Calculated properties

Crystal; System; Method; Remark; Core-level Al 2p3/2 binding-energy shift (relative to the substrate's own line) [eV]
bare amorphous Al2O3 substrate; "surface Al atom (bonded to 3 O, and to Cl of the adsorbate; 0.1 Å below the adsorbate-free surface's top heavy atom) beside reacted SiH2Cl2 (split into ClH2Si (on O) and Cl (on Al)), coverage 0.90 per nm²"; PBEsol ΔSCF on r2SCAN+rVV10 geometries; "its lab check passed, but had no case like this; one small patch, and a learned potential made the glass; other products may be lower"; -0.05